Computed values

Within PBEsol on r2SCAN geometries, silicon replacing carbon (Si_C) in hexagonal Ti₂AlC (titanium aluminum carbide) (space group P6₃/mmc, no. 194) (remark: not checked against measurements) is found to have a solution energy of Si relative to bulk Si and diamond of 3.48 eV.
Tungsten at a substitutional site (W_Ti) in hexagonal Ti (space group P6₃/mmc, no. 194) was studied in RPBE on r2SCAN geometries (remark: not checked against measurements), where its heat of solution of W from bulk tungsten equals 0.75 eV.
an extra Ru atom in amorphous HfO2 (charge -1, Fermi level at mid-gap, mean over cells' lowest sites) was studied in PBEsol on r2SCAN geometries (remark: not checked against measurements; a learned potential made the glass; the glass settled further in some cells), where its formation energy with μ_Ru = E(bulk Ru) equals 4.39 eV and its incorporation energy relative to an isolated Ru atom equals -3.38 eV.
an extra Mo atom in amorphous SiOCN with 11% H (charge +3, Fermi level at mid-gap, mean over cells' lowest sites) was studied in DD-PBE0 on r2SCAN geometries (remark: not checked against measurements; the glass is a bond-switching model; the glass settled further in some cells), where its incorporation energy relative to an isolated Mo atom equals 1.83 eV.
Within PBEsol on r2SCAN geometries, Cu on Ta's site in Ta2N (space group P-31m) (remark: not checked against measurements) is found to have a heat of solution of copper (references: bulk Cu and bulk Ta) of 2.59 eV.
Within PBEsol on r2SCAN geometries, nickel at a substitutional site (Ni_Ta) in cubic Ta (space group Im3̄m, no. 229) (remark: not checked against measurements) is found to have a heat of solution of Ni from bulk nickel of 0.08 eV.
Within PBE0-D3(BJ) on r2SCAN+rVV10 geometries, one Ne atom in densified glassy SiO₂ (most stable site in a single supercell, center 2.77 Å from the nearest unperturbed host atom, shortest guest–host distance d(Ne–O) = 2.79 Å) (remark: not checked against measurements; the glass is a bond-switching model) is found to have an incorporation energy E_inc (free-gas reference, negative means bound) of -0.03 eV.
Within optB86b-vdW on r2SCAN geometries, cobalt replacing nitrogen (Co_N) in tetragonal Ta₄N₅ (tantalum nitride) (space group I4/m, no. 87) (most stable of the symmetry-inequivalent sites, chemical-potential limits from the pure elements or the onset of spontaneous vacancies, other compounds neglected) (remark: not checked against measurements) is found to have a defect formation energy of dissolved Co, Ta-rich chemical potentials, bulk Co reference of 1.04 eV and a defect formation energy of dissolved Co, N-rich chemical potentials, bulk Co reference of 3.08 eV.
One H2 molecule in amorphous Al2SiO5 (at one cell's lowest site, centred 2.57 Å from the nearest atom of the undisturbed glass, closest contact H to O 2.38 Å) was studied in r2SCAN+rVV10 (remark: not checked against measurements; a learned potential made the glass), where its incorporation energy E_inc (free-gas reference, negative means bound) equals 0.03 eV and its zero-point energy correction to the solution energy equals 0.11 eV.
Within r²SCAN, Si on N's site in Ti2N (space group P42/mnm) (rich limits set by the pure elements or spontaneous vacancies, ignoring other compounds) (remark: not checked against measurements) is found to have a defect formation energy of dissolved Si, Ti-rich chemical potentials, bulk Si reference of 1.10 eV and a defect formation energy of dissolved Si, N-rich chemical potentials, bulk Si reference of 5.51 eV.
Within r²SCAN, titanium replacing aluminum (Ti_Al) in tetragonal intermetallic CuAl₂ (space group I4/mcm, no. 140) (remark: not checked against measurements) is found to have a heat of solution of titanium (references: bulk Ti and bulk Al) of -0.34 eV.
a single Zn impurity in phosphosilicate glass at 1 P : 8 Si (charge state 0, ground-state site in each structural model, averaged over models) was studied in PBEsol on r2SCAN geometries (remark: not checked against measurements; the glass is a bond-switching model), where its formation energy with μ_Zn = E(bulk Zn) equals 1.23 eV and its incorporation energy relative to an isolated Zn atom equals -0.35 eV.